- Mg4Ni in P4/nbm: DFT-r2SCAN bulk modulus B0 44 GPa